First-principles data

Task: estimate the r²SCAN result for Ca3Ni7In2 (space group R-3m, #166).
Answer: free-carrier plasma frequency 2.95 eV, root mean square (RMS) electron velocity on the Fermi surface 2.60 ×10⁵ m/s, figure of merit ρ_0λ 15.8 ×10⁻¹⁶ Ω m², plasma frequency along the direction where it is lowest 2.43 eV, ω_p,max 3.77 eV and product of resistivity and electron mean free path along the most favourable axis 11.0 ×10⁻¹⁶ Ω m²

Q: What does r²SCAN give for RbMgH2F (space group P4/mmm, #123)?
A: The formation enthalpy is -1.4 eV atom⁻¹.

Q: What does r²SCAN give for La8Au2Zn (space group C2/m, #12)?
A: The electronic density of states at the Fermi level N(E_F) is 1.02 per eV per atom.

Q: What does r²SCAN give for NiPdGe2 (space group Pmc21)?
A: The V/N is 15 Å³ per atom.

Q: What does r2SCAN+rVV10 give for Ca2ZnBiSb (space group Cmc21, #36)?
A: The electron effective mass along a is 0.14 m_0, the electron effective mass along c is 0.81 m_0 and the electron effective mass along b is 1.1 m_0.

Task: estimate the r²SCAN result for CaPt4Ge12 (space group Im-3).
Answer: imaginary part of the interband dielectric function at 3 eV 19 and imaginary part of the interband dielectric function at 5 eV 7.8

Task: estimate the r²SCAN result for SrPdAl (space group P4/nmm).
Answer: hyperbolic spectral bandwidth Δ(ħω) 0.08 eV and mean ε2 over 800–2500 nm (interband only, no Drude term) 25

Task: estimate the r²SCAN result for MgCuAl (space group Fmmm, #69).
Answer: maximum ρλ over the transport axes 16.4 ×10⁻¹⁶ Ω m²

Task: estimate the r²SCAN result for Mg2Pd3Ga9 (space group C2/c, #15).
Answer: EFG tensor eigenvalue V_zz for Mg 1.27 ×10²¹ V/m², η_Q(Mg) 0.92, Mg quadrupolar coupling magnitude 6.12 MHz and position of the highest-frequency peak in the magnesium NQR spectrum 1.64 MHz

Q: What does r²SCAN give for Mg6GaSi2 (space group Immm, #71)?
A: The nearest-neighbour Si–Si distance is 2.34 Å, the Mg–Si nearest-neighbor distance is 2.69 Å and the Mg–Ga nearest-neighbor distance is 2.89 Å.

Task: estimate the r²SCAN result for PuIn (space group P4/mmm, #123).
Answer: theoretical electronic band gap E_g with SOC included 0.00 eV

Task: estimate the r2SCAN + SOC result for RbSrNbS4 (space group P21/m).
Answer: SOC-corrected r2SCAN band gap 2.45 eV